DFT results

amorphous In-Ga-Zn-O (In:Ga:Zn = 2:3:1), O atom (bonded to 1 In and 3 Ga; 3.96 Å from the defect) at interstitial H (charge +1; as a hydroxyl; nearest metals Ga at 2.3 Å, Ga at 2.6 Å, In at 2.6 Å, In at 3.0 Å and Ga at 3.0 Å)
functional: LAK on r2SCAN geometries
remark: such values missed their lab check; a learned potential made the glass
¹⁷O quadrupolar coupling constant C_Q: 2.31 MHz

amorphous In-Ga-Zn-O (In:Ga:Zn = 1:4:1), O atom (bonded to 2 In and 1 Ga at 1.86 to 2.10 Å), defect-free quenched configuration #8
functional: r2SCAN with semicore states
remark: such values missed their lab check; a learned potential made the glass
¹⁷O quadrupolar coupling constant C_Q: 6.54 MHz

amorphous In-Ga oxide (In:Ga = 2:1), O atom (bonded to 2 In and 1 Ga; 2.87 Å from the defect) at an O vacancy (charge +2; the missing O was bonded to 3 In; nearest metals In at 2.3 Å, In at 2.6 Å, Ga at 2.9 Å, In at 3.3 Å and Ga at 3.4 Å)
functional: HSE06 on r2SCAN geometries
remark: such values missed their lab check; a learned potential made the glass
¹⁷O quadrupolar coupling constant C_Q: 4.85 MHz

amorphous In-Ga oxide (In:Ga = 1:5), O atom (bonded to 1 In and 2 Ga; 2.75 Å from the defect) at an O vacancy (charge +2; the missing O was bonded to 1 In and 2 Ga; nearest metals Ga at 1.9 Å, In at 2.2 Å, Ga at 2.3 Å, Ga at 3.2 Å and Ga at 3.3 Å)
functional: LAK on r2SCAN geometries
remark: such values missed their lab check; a learned potential made the glass
¹⁷O quadrupolar coupling constant C_Q: 5.03 MHz

melt-quenched amorphous InGaZnO₄ (quench rate 3 K/ps), O atom (bonded to 1 In, 1 Ga and 2 Zn; 2.73 Å from the defect) at an O vacancy (charge +2; the missing O was bonded to 2 In and 1 Ga; nearest metals In at 2.0 Å, Ga at 2.1 Å, Ga at 2.5 Å, In at 2.7 Å and Ga at 3.3 Å)
functional: HSE06 on r2SCAN geometries
remark: such values missed their lab check; a learned potential made the glass
¹⁷O quadrupolar coupling constant C_Q: 3.92 MHz

amorphous In-Ga-Zn-O (In:Ga:Zn = 3:2:1), O atom (bonded to 2 In and 2 Ga; 3.97 Å from the defect) at interstitial H (charge -1; as a hydroxyl; nearest metals In at 2.5 Å, In at 2.6 Å, Ga at 2.6 Å, In at 2.6 Å and In at 2.8 Å)
functional: HSE06 on r2SCAN geometries
remark: such values missed their lab check; a learned potential made the glass; it may ionize in a larger cell; metals trap two of the electrons, and in HSE06 such forms are almost never as stable as charge +1
¹⁷O quadrupolar coupling constant C_Q: 2.35 MHz

amorphous In-Ga oxide (In:Ga = 1:2), O atom (bonded to 1 In and 2 Ga; 2.75 Å from the defect) at an O vacancy holding one H (charge +1; as H on metal; the missing O was bonded to 3 Ga; nearest metals Ga at 1.7 Å, Ga at 1.9 Å, Ga at 2.2 Å, In at 3.2 Å and Ga at 3.7 Å)
functional: HSE06 on r2SCAN geometries
remark: such values missed their lab check; a learned potential made the glass; includes a lasting rearrangement of the glass
¹⁷O quadrupolar coupling constant C_Q: 5.33 MHz

a-Ga-Zn-O (cation ratio Ga:Zn = 5:1), O atom (bonded to 3 Ga; 3.87 Å from the defect) at an O vacancy (charge +2; the missing O was bonded to 4 Ga; nearest metals Ga at 2.0 Å, Ga at 2.1 Å, Ga at 2.3 Å, Ga at 2.4 Å and Ga at 3.6 Å)
functional: LAK on r2SCAN geometries
remark: such values missed their lab check; a learned potential made the glass
¹⁷O quadrupolar coupling constant C_Q: 5.44 MHz

a-In-Zn-O (cation ratio In:Zn = 2:1), O atom (bonded to 3 In and 1 Zn; 2.99 Å from the defect) at an O vacancy with one H 3.1 Å away (charge -1; as H on metal; the missing O was bonded to 3 In; the metals nearest to the vacant site are In at 1.5 Å, In at 2.1 Å, In at 2.4 Å, Zn at 2.4 Å and In at 3.6 Å)
functional: r²SCAN
remark: such values missed their lab check; a learned potential made the glass; it may ionize in a larger cell; metals trap two of the electrons, and in HSE06 such forms are almost never as stable as charge +1; includes a lasting rearrangement of the glass
¹⁷O quadrupolar coupling constant C_Q: 2.24 MHz
quadrupolar asymmetry: 0.24

amorphous In-Ga-Zn-O (In:Ga:Zn = 5:1:3), O atom (bonded to 1 In and 3 Zn; 3.92 Å from the defect) at interstitial H (charge -1; as a hydroxyl; nearest metals Zn at 2.6 Å, In at 2.6 Å, Ga at 2.6 Å, Zn at 2.6 Å and Ga at 2.7 Å)
functional: HSE06 on r2SCAN geometries
remark: such values missed their lab check; a learned potential made the glass; it may ionize in a larger cell; metals trap two of the electrons, and in HSE06 such forms are almost never as stable as charge +1; includes a lasting rearrangement of the glass
¹⁷O quadrupolar coupling constant C_Q: 3.19 MHz

a-In-Ga-O (cation ratio In:Ga = 1:1), O atom (bonded to 1 In and 2 Ga; 3.26 Å from the defect) at an O vacancy (charge +2; the missing O was bonded to 3 Ga; nearest metals Ga at 2.0 Å, Ga at 2.2 Å, Ga at 2.3 Å, Ga at 3.2 Å and In at 3.5 Å)
functional: r²SCAN
remark: such values missed their lab check; a learned potential made the glass
¹⁷O quadrupolar coupling constant C_Q: 5.44 MHz
quadrupolar asymmetry: 0.61

amorphous In-Zn oxide (In:Zn = 1:2), O atom (bonded to 4 Zn; 3.31 Å from the defect) at interstitial H (charge -1; as H on metal; nearest metals Zn at 1.7 Å, Zn at 1.7 Å, Zn at 2.6 Å, Zn at 2.7 Å and Zn at 2.9 Å)
functional: r²SCAN
remark: such values missed their lab check; a learned potential made the glass; usually not the lowest form at this charge; includes a lasting rearrangement of the glass; the sign means little, as η is near 1
¹⁷O quadrupolar coupling constant C_Q: 2.24 MHz
quadrupolar asymmetry: 0.95

a-Ga-Zn-O (cation ratio Ga:Zn = 2:1), O atom (bonded to 1 Ga and 2 Zn; to 2 Ga and 2 Zn without the defect; 3.07 Å from the defect) at interstitial H (charge +1; as a hydroxyl; nearest metals Zn at 2.4 Å, Zn at 2.5 Å, Ga at 2.6 Å, Zn at 2.7 Å and Ga at 3.0 Å)
functional: r²SCAN
remark: such values missed their lab check; a learned potential made the glass; includes a lasting rearrangement of the glass
¹⁷O quadrupolar coupling constant C_Q: -3.57 MHz
quadrupolar asymmetry: 0.63

a-Ga-Zn-O (cation ratio Ga:Zn = 1:5), O atom (bonded to 1 Ga and 3 Zn; 3.80 Å from the defect) at interstitial H (charge -1; as a hydroxyl; nearest metals Zn at 2.5 Å, Zn at 2.5 Å, Zn at 2.8 Å, Zn at 2.9 Å and Ga at 3.0 Å)
functional: r²SCAN
remark: such values missed their lab check; a learned potential made the glass; metals trap two of the electrons, and in HSE06 such forms are almost never as stable as charge +1; includes a lasting rearrangement of the glass
¹⁷O quadrupolar coupling constant C_Q: -2.86 MHz
quadrupolar asymmetry: 0.89

amorphous In-Ga-Zn-O (In:Ga:Zn = 4:2:3), O atom (bonded to 2 In and 2 Zn; 2.64 Å from the defect) at an O vacancy (charge +2; the missing O was bonded to 2 In, 1 Ga and 1 Zn; nearest metals In at 2.1 Å, Zn at 2.3 Å, Ga at 2.5 Å, In at 2.7 Å and In at 3.4 Å)
functional: LAK on r2SCAN geometries
remark: such values missed their lab check; a learned potential made the glass
¹⁷O quadrupolar coupling constant C_Q: 3.08 MHz

amorphous In-Ga-Zn-O (In:Ga:Zn = 1:1:2), O atom (bonded to 2 Ga and 1 Zn at 1.85 to 1.90 Å), defect-free quenched configuration #7
functional: r2SCAN with semicore states
remark: such values missed their lab check; a learned potential made the glass
¹⁷O quadrupolar coupling constant C_Q: 5.38 MHz

a-In-Zn-O (cation ratio In:Zn = 1:5), O atom (bonded to 4 Zn; 2.54 Å from the defect) at an O vacancy (charge +2; the missing O was bonded to 2 In and 2 Zn; nearest metals Zn at 2.0 Å, In at 2.4 Å, Zn at 2.6 Å, In at 2.9 Å and Zn at 3.3 Å)
functional: HSE06 on r2SCAN geometries
remark: such values missed their lab check; a learned potential made the glass
¹⁷O quadrupolar coupling constant C_Q: 2.21 MHz

a-Ga-Zn-O (cation ratio Ga:Zn = 1:1), O atom (bonded to 1 Ga and 3 Zn; 3.98 Å from the defect) at interstitial H (charge -1; as a hydroxyl; nearest metals Zn at 2.5 Å, Zn at 2.6 Å, Zn at 3.0 Å, Ga at 3.0 Å and Zn at 3.2 Å)
functional: r²SCAN
remark: such values missed their lab check; a learned potential made the glass; metals trap two of the electrons
¹⁷O quadrupolar coupling constant C_Q: 2.33 MHz
quadrupolar asymmetry: 0.52

amorphous In-Ga-Zn-O (In:Ga:Zn = 2:1:2), O atom (neighbours Ga at 1.84 Å (which has 4 O), Zn at 1.87 Å (3 O), Zn at 1.91 Å (4 O); 3.33 Å from the defect) at an O vacancy (charge 0; the missing O was bonded to 2 In and 1 Zn; nearest metals In at 1.9 Å, Zn at 2.3 Å, Zn at 2.6 Å, In at 2.7 Å and Zn at 3.2 Å)
functional: LAK on r2SCAN geometries
remark: such values missed their lab check; a learned potential made the glass; it may ionize in a larger cell
¹⁷O quadrupolar coupling constant C_Q: 4.22 MHz
quadrupolar asymmetry: 0.52

amorphous In2O3, O atom (bonded to 3 In; to 4 In without the defect; 2.71 Å from the defect) at interstitial H (charge -1; as a hydroxyl; nearest metals In at 2.6 Å, In at 2.7 Å, In at 2.7 Å, In at 2.8 Å and In at 2.9 Å)
functional: r²SCAN
remark: such values missed their lab check; a learned potential made the glass; it may ionize in a larger cell; metals trap two of the electrons, and in HSE06 such forms are almost never as stable as charge +1; includes a lasting rearrangement of the glass
¹⁷O quadrupolar coupling constant C_Q: 4.65 MHz
quadrupolar asymmetry: 0.29

amorphous In-Ga-Zn-O (In:Ga:Zn = 1:2:1), O atom (bonded to 1 In, 1 Ga and 1 Zn at 1.83 to 2.13 Å), defect-free quenched configuration #6
functional: r2SCAN with semicore states
remark: such values missed their lab check; a learned potential made the glass
¹⁷O quadrupolar coupling constant C_Q: 4.77 MHz

amorphous In-Ga-Zn-O (In:Ga:Zn = 2:1:3), O atom (bonded to 1 In and 2 Zn at 1.88 to 2.14 Å), defect-free quenched configuration #3
functional: LAK on r2SCAN geometries
remark: such values missed their lab check; a learned potential made the glass
¹⁷O quadrupolar coupling constant C_Q: 4.19 MHz

amorphous In-Ga-Zn oxide (In:Ga:Zn = 10:1:1), O atom (bonded to 3 In and 1 Zn at 2.12 to 2.18 Å), defect-free, quenched sample 7
functional: LAK on r2SCAN geometries
remark: such values missed their lab check; a learned potential made the glass
¹⁷O quadrupolar coupling constant C_Q: 2.31 MHz

a-In-Ga-O (cation ratio In:Ga = 3:1), O atom (bonded to 1 In and 2 Ga; to 2 In and 2 Ga without the defect; 2.60 Å from the defect) at an O vacancy (charge +2; the missing O was bonded to 3 In and 1 Ga; nearest metals In at 2.1 Å, In at 2.2 Å, In at 2.6 Å, Ga at 2.6 Å and In at 3.6 Å)
functional: r²SCAN
remark: such values missed their lab check; a learned potential made the glass
¹⁷O quadrupolar coupling constant C_Q: 5.00 MHz
quadrupolar asymmetry: 0.87

a-In-Zn-O (cation ratio In:Zn = 1:1), O atom (bonded to 2 In and 2 Zn; 2.74 Å from the defect) at an O vacancy holding one H (charge +1; as H on metal; the missing O was bonded to 1 In and 3 Zn; nearest metals In at 1.8 Å, Zn at 2.1 Å, Zn at 2.3 Å, Zn at 3.1 Å and Zn at 3.3 Å)
functional: LAK on r2SCAN geometries
remark: such values missed their lab check; a learned potential made the glass; includes a lasting rearrangement of the glass
¹⁷O quadrupolar coupling constant C_Q: -0.71 MHz

a-In-Zn-O (cation ratio In:Zn = 1:3), O atom (bonded to 2 In and 2 Zn; 3.19 Å from the defect) at an O vacancy (charge 0; the missing O was bonded to 1 In and 3 Zn; nearest metals Zn at 1.6 Å, Zn at 1.8 Å, Zn at 1.8 Å, In at 2.6 Å and Zn at 3.1 Å)
functional: r²SCAN
remark: such values missed their lab check; a learned potential made the glass
¹⁷O quadrupolar coupling constant C_Q: -1.95 MHz
quadrupolar asymmetry: 0.55

amorphous form of Ga₂O₃, O atom (bonded to 4 Ga; 3.04 Å from the defect) at interstitial H (charge +1; as a hydroxyl; nearest metals Ga at 2.4 Å, Ga at 2.5 Å, Ga at 2.5 Å, Ga at 2.6 Å and Ga at 3.0 Å)
functional: LAK on r2SCAN geometries
remark: such values missed their lab check; a learned potential made the glass
¹⁷O quadrupolar coupling constant C_Q: -3.53 MHz

amorphous In-Ga-Zn-O (In:Ga:Zn = 4:1:1), O atom (bonded to 2 In and 1 Ga at 1.84 to 2.09 Å), defect-free quenched configuration #7
functional: LAK on r2SCAN geometries
remark: such values missed their lab check; a learned potential made the glass
¹⁷O quadrupolar coupling constant C_Q: 5.09 MHz

amorphous In-Ga-Zn oxide (In:Ga:Zn = 3:1:1), O atom (bonded to 3 In and 1 Zn; to 3 In without the defect; 3.66 Å from the defect) at interstitial H (charge -1; as H on metal; nearest metals In at 1.9 Å, In at 2.0 Å, Zn at 2.7 Å, Ga at 2.9 Å and In at 3.4 Å)
functional: r²SCAN
remark: such values missed their lab check; a learned potential made the glass; usually not the lowest form at this charge; the sign means little, as η is near 1
¹⁷O quadrupolar coupling constant C_Q: -4.08 MHz
quadrupolar asymmetry: 0.96